* zinc-blende GaAs [F-43m], Ga on As's site next to interstitial Li, charge -1, C3v symmetry, local vibrational mode: the 2nd highest of 3, 2-fold degenerate: RPBE at r2SCAN's lattice harmonic vibrational frequency (64-site supercell, single k-point) 360 cm^-1